Simulation summary

At the phonons at Γ and the response to a field (r²SCAN) level, La3Cu3BiSb3 (C2) shows a relative permittivity εr (static, AMSET input) of 28.5 and a polar phonon effective energy ħω_eff of 16 meV.
According to phonons at Γ and the response to a field (r²SCAN+rVV10), CdAlSbSe (R3m) (temperature: 600, bands: hse06, carriers: holes, doping: 19) has a relative permittivity εr (static, AMSET input) of 10.8 and a polar phonon effective energy ħω_eff of 25 meV.